Computed values

Within rev-vdW-DF2//r2SCAN+rVV10, HfCl4 adsorbed on α-cristobalite SiO2(101) with a surface Si-H density of 4.9 nm⁻² (supercell area of 1.63 nm²) (remark: not checked against measurements) is found to have an adsorption energy for molecular (undissociated) adsorption, negative if favorable of -0.33 eV.

Ethanol adsorbed on a-HfO2 with an OH site density of 6.7 sites/nm² (supercell area of 1.19 nm²) was studied in rev-vdW-DF2//r2SCAN+rVV10 (remark: not checked against measurements; one patch of a glass that a learned potential made), where its adsorption energy for molecular (undissociated) adsorption, negative if favorable equals -1.04 eV.

Within rev-vdW-DF2//r2SCAN+rVV10, HfCl4 adsorbed on Al2O3 (amorphous, bare surface) (supercell area of 1.11 nm²) (remark: this method missed its lab check on desorption; one patch of a glass that a learned potential made) is found to have an adsorption energy for molecular (undissociated) adsorption, negative if favorable of -2.72 eV.

Within optB88-vdW//r2SCAN+rVV10, bis(cyclopentadienyl)ruthenium adsorbed on a full inhibitor layer of 3-hexyne (bound by hexyne → C6H9* + ½ H2; 3.2 per nm²), less one molecule per cell, on pristine Ru(0001) (supercell area of 1.57 nm²) (remark: not checked against measurements) is found to have an adsorption energy for molecular (undissociated) adsorption, negative if favorable of -0.66 eV.

Within rev-vdW-DF2//r2SCAN+rVV10, tricarbonyl(1,3-cyclohexadiene)ruthenium adsorbed on a full inhibitor layer of butylphosphonic acid (bound by BuPO3H2 → PC4H10O3* + ½ H2; 5.6 per nm²), less one molecule per cell, on TiN (100), bare (supercell area of 1.78 nm²) (remark: not checked against measurements) is found to have an adsorption energy for molecular (undissociated) adsorption, negative if favorable of -0.47 eV.

Within HSE06-D3(BJ)//r2SCAN+rVV10, bis(ethylcyclopentadienyl)ruthenium adsorbed on a full inhibitor layer of acetic acid (bound by AcOH + NH2* → C2H3O2* + NH3; 4.3 per nm²) on a-Si3N4 surface bearing 4.3 NH2 groups and 4.3 NH groups per nm² (supercell area of 1.16 nm²) (remark: not checked against measurements; one patch of a glass that a learned potential made; the slab has a lower form) is found to have an adsorption energy for molecular (undissociated) adsorption, negative if favorable of -0.81 eV.

Within r2SCAN+rVV10, HfI4 adsorbed on a full inhibitor layer of trimethoxy(propyl)silane (bound by Si(nPr)(OMe)3 → SiC5H13O2* + CH2O* + ½ H2; 2.0 per nm²), less one molecule per cell, on bare W(110) (1.48 nm² cell) (remark: not checked against measurements; the reference layer relaxed to a lower form) is found to have an adsorption energy for molecular (undissociated) adsorption, negative if favorable of -4.64 eV.

Within rev-vdW-DF2//r2SCAN+rVV10, tetraisopropoxohafnium adsorbed on a full inhibitor layer of aniline (bound by aniline → C6H6N* + ½ H2; 5.4 per nm²) on pristine Cu(111) (supercell area of 1.48 nm²) (remark: not checked against measurements) is found to have an adsorption energy for molecular (undissociated) adsorption, negative if favorable of -0.73 eV.

MoCl5 adsorbed on a full inhibitor layer of bis(dimethylamino)dimethylsilane (bound by SiMe2(NMe2)2 → SiC6H17N2* + ½ H2; 2.0 per nm²), less one molecule per cell, on pristine Mo(110) (supercell area of 1.54 nm²) was studied in r2SCAN+rVV10 (remark: not checked against measurements; the inhibitors move aside, over an unknown barrier), where its adsorption energy for molecular (undissociated) adsorption, negative if favorable equals -6.86 eV.

Within optB88-vdW//r2SCAN+rVV10, HfCl4 adsorbed on a full inhibitor layer of butanal (bound by butanal → C4H7O* + ½ H2; 6.1 per nm²) on pristine Co(0001) (supercell area of 1.47 nm²) (remark: not checked against measurements) is found to have an adsorption energy for molecular (undissociated) adsorption, negative if favorable of -0.47 eV.